Calculated properties

Compound & Space group & System & Method & Remark & Hole effective mass (harmonic mean over directions) [mₑ] \\
\hline
In2Al4As3P3 & P3m1 & +1.5% biaxial strain in the (0001) plane & LDA & - & 0.218 \\
Cs2TeCl4Br2 & No. 139 & - & vdW-DF3-opt1 & - & 1.370 \\
SrTeWO6 & No. 143 & in the unit cell of BaTeWO6 & r²SCAN & doubtful: two programs disagree under PBEsol & 5.610 \\
C6H13ClN2 & No. 36 & external pressure of 1 GPa & rVV10 & doubtful: two programs disagree under rVV10 & 5.717 \\